Calculated properties

Within PBEsol, tetragonal SrLa₄Te₅ (No. 139) (remark: without LO-TO splitting) is found to have a highest zone-center phonon frequency of 154 cm⁻¹.

monoclinic RuCo₂Ni₂ (No. 12) was studied in SevenNet-l3i5 (machine-learned potential) (remark: without LO-TO splitting), where its highest zone-center phonon frequency equals 276 cm⁻¹.

Mg3YSc3 (P63/m) was studied in PBEsol (remark: without LO-TO splitting), where its highest zone-center phonon frequency equals 230 cm⁻¹.

Within MACE-MPA-0 (machine-learned potential), tetragonal LaCuCoP₂ (No. 119) (remark: doubtful: it relaxed to a cell whose proportions differ from the given one's by over 8%; without LO-TO splitting) is found to have a highest zone-center phonon frequency of 283 cm⁻¹.